First-principles data

Calculations on orthorhombic aluminium tungstate with HSE06 yield a formation energy per atom of -2.44 eV per atom.
With r²SCAN, we obtain for lithium metaborate (LiBO2) (No. 9) a formation energy per atom of -2.56 eV per atom. Measurements on LiBO2 (monoclinic, P21/c) find a formation enthalpy of -1019.2 kJ/mol (298 K).
With r²SCAN, we obtain for Na2ZnH4 (Cmcm) a formation energy per atom of -0.23 eV per atom.
With r²SCAN, we obtain for Li2BeGeS4 (I-4) a formation energy per atom of -1.09 eV per atom.